Simulation summary

crystal, space group, case, method, remark, result, experiment
rhombohedral ZnGePAs, R3m, -1% equibiaxial strain in (0001), vdW-DF-cx, -, D(E) averaged from about 0.2 eV below to about 0.2 eV above EF 0.223 states/eV per atom; average Fermi velocity 4.546 10⁵ m/s, -
NbW2, P-3m1, -, DFT (PBE), -, V/N 17 Å³/atom, -
W2Se3S, Cm, -1.5% biaxial strain in the (100) plane, PBE+D3(BJ), doubtful, conduction-band effective mass 0.44 m_0, -
sc arsenic, -, -, PW91+SOC, -, average Fermi velocity 16.27 10⁵ m/s, -
NaCl-type hafnium(IV) carbide, -, -, AM05, -, Poisson's ratio (Voigt–Reuss–Hill average) 0.197; longitudinal acoustic velocity (polycrystalline average) 6.296 km s⁻¹; shear sound speed (polycrystalline) 3.869 km s⁻¹; Debye temperature (elastic) 552.9 K, "Poisson's ratio 0.17 (298 K, approximate value), Debye temperature 549 K (NaCl type, calorimetric)"
monoclinic Ru2CoNiSi8, P2/m, -, PET-OMat-S (machine-learned potential), -, G_Hill 34.23 GPa; Young's modulus E in the Hill approximation 95.72 GPa; Poisson's ratio (Voigt–Reuss–Hill average) 0.398; longitudinal acoustic velocity (polycrystalline average) 6.172 km s⁻¹; shear sound speed (polycrystalline) 2.538 km s⁻¹; Debye temperature (elastic) 353.4 K, -
titanium disulphide, -, 2D sheet, PET-MAD-S 1.6 (machine-learned potential), -, in-plane ⟨Y2D⟩ 71.20 N/m, -
trigonal Ag3In, P-3m1, -2.4% equibiaxial strain in (0001), LAK, -, strain-induced change in total energy 7.644 meV atom⁻¹; mean in-plane stress (negative in compression) -2.700 GPa, -
orthorhombic BaPbSn2O6, Amm2, -, DFT (PBEsol), -, softest optical mode frequency at q = 0 (negative if unstable) -36.88 cm^-1; ⟨ε∞⟩ 5.307; directionally averaged long-wavelength refractive index 2.304, -
In5P4As, Imm2, -, PET-OMat-S+D3(BJ) (machine-learned potential), -, V/N 26 Å³/atom, -
GeSi3, P3m1, -1.6% uniaxial strain along [0001], DFT (PBE), -, strain-induced change in total energy 3.194 meV atom⁻¹; applied uniaxial stress (σ > 0 for tension) -3.022 GPa, -
monoclinic In4B2As3Sb3, C2, -, r2SCAN meta-GGA, -, average of the 4 shortest interatomic distances from the B site 2.234 Å, -